Computed values

Q: What does CCSD(T)//PBE0-D3(BJ) give for the gas-phase reaction ZnMe(SiH3) → ZnMe + SiH3?
A: The reaction enthalpy for bond cleavage at 298 K is 296.2 kJ/mol.

Q: What does r²SCAN-D4//PBE0-D3(BJ) give for the gas-phase reaction Pb(OEt)4 → Pb(OEt)3 + OEt (remark: not checked against measurements)?
A: The reaction enthalpy for bond cleavage at 298 K is 148.0 kJ/mol.

Q: What does ωB97M-V//PBE0-D3(BJ) give for the gas-phase reaction SiH3(NSi2H6) → SiH3 + NSi2H6 (NSi2H6: disilylamido) (remark: not checked against measurements)?
A: The reaction enthalpy for bond cleavage at 298 K is 458.8 kJ/mol, the reaction free energy at 298 K and 1 bar is 405 kJ/mol, the reaction free energy at 500 K and 1 bar is 368 kJ/mol and the reaction free energy at 700 K and 1 bar is 332 kJ/mol.

Task: estimate the CCSD(T)//PBE0-D3(BJ) result for the gas-phase reaction SeH(NHtBu) → SeH + NHtBu (remark: not checked against measurements).
Answer: reaction enthalpy for bond cleavage at 298 K 222.5 kJ/mol

Q: What does PBE0-D3(BJ) give for the gas-phase reaction S(NMe2) → S + NMe2 (remark: not checked against measurements)?
A: The reaction enthalpy for bond cleavage at 298 K is 317.3 kJ/mol and the ΔS of reaction at T = 298 K and p = 1 bar is 133 J/(mol K).

Task: estimate the ωB97M-V//PBE0-D3(BJ) result for the gas-phase reaction HfF4(PH3) → HfF4 + PH3 (remark: not checked against measurements).
Answer: reaction enthalpy for bond cleavage at 298 K 39.3 kJ/mol, reaction free energy at 298 K and 1 bar 2 kJ/mol, reaction free energy at 500 K and 1 bar -24 kJ/mol and reaction free energy at 700 K and 1 bar -50 kJ/mol

Q: What does PBE0-D3(BJ) give for the gas-phase reaction HfCl4(NHMe2) → HfCl4 + HNMe2 (remark: not checked against measurements)?
A: The reaction enthalpy for bond cleavage at 298 K is 103.8 kJ/mol and the ΔS of reaction at T = 298 K and p = 1 bar is 161 J/(mol K).

Task: estimate the r²SCAN-D4//PBE0-D3(BJ) result for the gas-phase reaction BMe3(PH3) → BMe3 + PH3 (remark: this method missed its lab check).
Answer: reaction enthalpy for bond cleavage at 298 K 13.4 kJ/mol